We ran r²SCAN on Ag substituting for Pt in La4Pt in I4/m (1 in 5) and found that its lattice constant a is 9.320 Å, its lattice constant c is 3.797 Å, its mean distance from the doped site to its 8 nearest neighbours is 3.241 Å and its change in volume per atom is -0.011 %.

When the (110) surface plane of tetragonal MoGeSi in P4/mmm (d_slab = 6.9 Å) is calculated with DFT-LDA, the density of states within about 0.2 eV of the Fermi level is 0.744 states/eV per atom.

When the (100) surface plane of orthorhombic Sn2Al2La3 in Immm (d_slab = 8.8 Å) is calculated with MACE-MPA-0 (machine-learned potential), the surface energy is 0.84 J/m².

When Ga substituting for Zn (next to 4 S) in Mg2Zn2S3Se in R3m (1 in 8) is calculated with HSE (remark: doubtful: it includes the strain energy of another functional's geometry), the substitution energy is 1.75 eV.

We ran r²SCAN on the (001) surface plane of orthorhombic NiMgO3 in Pnma (d_slab = 9.7 Å) and found that its calculated smallest direct gap is 0.262 eV.

We ran r²SCAN on triclinic In3TeSeS2 in P-1 and found that its calculated band gap is 0.00 eV.

When neutral platinum on the magnesium site (next to 8 Mg and 2 Pt) in triclinic PtMg11Sr in P-1 (supercell of 26 atoms) is calculated with HISS, the density of states within about 0.4 eV of the Fermi level is 0.410 states/eV per atom.

We ran SevenNet-l3i5 (machine-learned potential) on hexagonal Pt2Fe in P63/mmc and found that its formation energy is -0.12 eV per atom.

We ran HSE on the (100) surface of Rb2NiBr5 in I4mm (7.4 Å film) and found that its net magnetic moment is 0.12 μB per atom.

We ran GGA-PBEsol on the (11-20) surface plane of trigonal NiIr2Ru3 in P3m1 (d_slab = 8.1 Å) and found that its surface energy is 3.49 J/m².

We ran r²SCAN on tetragonal Sn8NiMn3 in P422 (remark: not the ground state; doubtful: the cell and its end members may not have kept one structure) and found that its energy of mixing from NiSn2 and MnSn2 in the I4/mcm structure is 5.879 meV/atom.

We ran r²SCAN-L on the neutral hydrogen interstitial in orthorhombic Al12NiRu in Amm2 (supercell of 28 atoms) and found that its density of states within about 0.4 eV of the Fermi level is 0.393 states/eV per atom.

We ran HSE on zinc incorporated on the aluminum sublattice (12-fold site) in tetragonal Al3Co3Ti2 in P4mm (1 out of 12) and found that its density of states within about 0.4 eV of the Fermi level is 0.396 states/eV per atom.

When Cd6S5Se in R3 is calculated with r²SCANh, the calculated widest gap near the Fermi level is 2.094 eV and the calculated gap between filled and empty levels is 2.094 eV.

When copper incorporated on the gold sublattice (12-fold site) in tetragonal AlAu5Mg in P4/mmm (1 out of 20) is calculated with GGA-PBEsol, the substitution energy is 0.42 eV.

When neutral titanium on the molybdenum site in trigonal MoTiCN in P-3m1 (32-atom simulation cell, with respect to the elemental phases) is calculated with OFR2 (remark: doubtful: it includes the strain energy of another functional's geometry), the formation energy is -1.13 eV.

We ran optPBE-vdW on the (0001) surface plane of hexagonal Co in P6/mmm (d_slab = 8.8 Å) and found that its net magnetic moment is 1.67 μB per atom.

We ran vdW-DF-cx on Re substituting for Ta (site 1 of 2) in BiTaO4 in P-1 (1 in 4) and found that its net spin moment of the cell is 2 μB and its largest spin moment on one atom is 1.225 μB.

When tetragonal Ni2CoV3 in P4/mmm is calculated with PET-OMat-S (machine-learned potential), the volume is 11.8 Å³ per atom.

When orthorhombic Al2Cu2PtRu3 in Fmmm is calculated with BEEF-vdW (remark: doubtful: the cell and its end members may not have kept one structure), the energy of mixing from Pt2CuAl and Ru2CuAl in the P4/mmm structure is 16.50 meV/atom.

When a neutral boron monovacancy in orthorhombic GaBP2 in Pmc21 (32-atom simulation cell, with respect to the elemental phases) is calculated with HSE (remark: doubtful: it includes the strain energy of another functional's geometry), the formation energy is 3.52 eV.

We ran GGA-PBEsol on Ag2Cu in Fmmm and found that its density of states within about 0.2 eV of the Fermi level is 0.276 states/eV per atom.

We ran GGA-PBEsol on the (100) surface plane of tetragonal FeMnYGe2 in I-4m2 (d_slab = 3.9 Å) and found that its net magnetic moment is 0.89 μB per atom.

When a two-dimensional crystal of monoclinic C3N2H4I in C2/m (2 monolayers) is calculated with r²SCAN+D3(BJ), the cleavage energy is 0.28 J/m².

We ran HSE on orthorhombic Rh2Ti in Pnma (remark: doubtful: it includes the strain energy of another functional's geometry) and found that its formation energy is -0.94 eV per atom.

When the (010) surface plane of monoclinic KBr2 in C2/m (d_slab = 7.4 Å) is calculated with r²SCAN, the surface energy is 0.15 J/m².

We ran optB88-vdW on a neutral selenium monovacancy (site 2 of 5) in trigonal Pt2TiSSe5 in P3m1 (36-atom simulation cell, with respect to the elemental phases) (remark: doubtful: it includes the strain energy of another functional's geometry) and found that its formation energy is 1.67 eV.

We ran r²SCAN on monoclinic Ni3PdCo2 in C2/m and found that its net magnetic moment is 1.06 μB per atom.

When the (110) surface plane of cubic RhRuMgSi in F-43m (d_slab = 6.3 Å) is calculated with AM05 (remark: doubtful), the density of states within about 0.2 eV of the Fermi level is 0.715 states/eV per atom.

When monoclinic GaAlLa2Ca2S8 in Pm is calculated with HSE (remark: doubtful: the cell and its end members may not have kept one structure), the energy of mixing from CaLaAlS4 and CaLaGaS4 in the P21/m structure is 0.109 meV/atom.

We ran AK13 on platinum incorporated on the tungsten sublattice in alpha-WO3 in P4/ncc (1 out of 8) and found that its net spin moment of the cell is 2 μB and its largest spin moment on one atom is 0.706 μB.

We ran HSE on a neutral rubidium monovacancy in rhombohedral Cu3K2RbAs2 in R-3m (supercell of 32 atoms) and found that its calculated widest gap near the Fermi level is 1.651 eV and its calculated gap between filled and empty levels is 0.000 eV.